Computed values

When chlorine substituting for copper at the coincidence interface between Al-terminated θ-CuAl₂(001) and N-terminated WC-type TaN(0001) (substitution at the most compressed Cu site, coverage one solute per 1.08 nm², 3 and 15 surface cells matched, relative rotation 15°, TaN strained 0.1% and -3.7%) is calculated with r2SCAN (remark: not checked against measurements; an idealized interface, with no sites tried inside the TaN; the solute relaxes over 1 Å off that site), the segregation energy from its most stable form, off the lattice sites beside an empty Cu site, in bulk CuAl2 (negative if bound) is -0.87 eV.